formula & system & method & remark & quadrupole coupling C_Q of ¹⁷O [MHz] \\
\hline
low-density non-crystalline InGaZnO$_{4}$ (mass density 5.53 g/cm³) & O atom (bonded to 1 In, 1 Ga and 2 Zn; 3.05 Å from the defect) at interstitial H (charge +1; as a hydroxyl; nearest metals Ga at 2.5 Å, In at 2.7 Å, In at 2.7 Å, In at 2.8 Å and Zn at 3.1 Å) & HSE06 on r2SCAN geometries & such values missed their lab check; a learned potential made the glass & -2.77 \\